* InTlS (C2/m, no. 12): DFT-PBEsol average volume per atom 27 Å³/atom
* HfLa2O2 (I4/mmm, no. 139): DFT (r2SCAN) average volume per atom 26 Å³/atom
* NiHf3C (Cmcm, no. 63): DFT-PBEsol calculated band gap 0.0 eV
* PbSc2Sb (Cmcm, no. 63): DFT (LDA) D(E) averaged from about 0.2 eV below to about 0.2 eV above E_F 0.446 states/eV per atom
* BaSrGe2Se4 (P2/m): DFT-PBEsol (remark: without LO-TO splitting) highest optical phonon frequency at Γ 162 1/cm
* Mg4Mo3WN8 (Imm2): MGGAC calculated band gap 0.7 eV
* Ga3Nb2Ti (Cmmm, no. 65): hybrid DFT (HSE06) frequency of the lowest Γ-point optical mode (negative values denote imaginary frequencies) 154.6 1/cm
* SrFeHgGa2 (P4/mmm): DFT (r2SCAN) (remark: not the ground state; doubtful) reflectance at 589 nm 49.45 %, n(589 nm) 4.478, extinction coefficient κ (λ = 589 nm) 2.329, n(193 nm) 1.048, extinction coefficient κ (λ = 193 nm) 1.977